Within HSE06 on r2SCAN geometries, substitutional Ir on the Si site at a perfect screw dislocation in cubic Si (silicon) (space group Fd-3m) (Burgers vector 1/2⟨110⟩, line along ⟨110⟩, core structure: glide set, reconstructed with a double period, one defect per 15.4 Å of line) (remark: not checked against measurements) is found to have an equilibrium charge state q at the dislocation core for E<sub>F</sub> = E<sub>VBM</sub> + E<sub>g</sub>/2 of -1 e, a most stable charge state in the bulk with the Fermi level at mid-gap of 1 e, a 0/-1 charge-state transition energy at the dislocation core, referenced to the bulk valence band edge of 0.27 eV, an ε(+1/0) − E<sub>VBM</sub> in the bulk of 0.61 eV and an ε(0/-1) − E<sub>VBM</sub> in the bulk of 0.93 eV. an extra Co atom in amorphous La2Hf2O7 (Fermi level at mid-gap) was studied in r2SCAN+rVV10 on r2SCAN geometries (remark: not checked against measurements; a learned potential made the glass), where its minimum-energy charge state q equals 2 e. Within HSE06 on r2SCAN geometries, Nb substituting for Si at the 90° Si-core basal Shockley partial in hexagonal SiC (silicon carbide) (space group P6<sub>3</sub>mc) (4H polytype, Burgers vector 1/3⟨1-100⟩, line along ⟨11-20⟩, glide plane (0001), core structure: glide set, with the double-period reconstruction, one defect per 12.3 Å of line) (remark: not checked against measurements) is found to have an equilibrium charge state q at the dislocation core for E<sub>F</sub> = E<sub>VBM</sub> + E<sub>g</sub>/2 of 1 e, a most stable charge state in the bulk with the Fermi level at mid-gap of 1 e, a +1/0 charge-state transition energy at the dislocation core, referenced to the bulk valence band edge of 1.59 eV, a 0/-1 charge-state transition energy at the dislocation core, referenced to the bulk valence band edge of 2.64 eV, an ε(+1/0) − E<sub>VBM</sub> in the bulk of 2.09 eV and an ε(0/-1) − E<sub>VBM</sub> in the bulk of 2.82 eV. an extra In atom in densified amorphous SiO2 (Fermi level at mid-gap) was studied in PBEsol on r2SCAN geometries (remark: not checked against measurements; the glass is a bond-switching model), where its minimum-energy charge state q equals 1 e.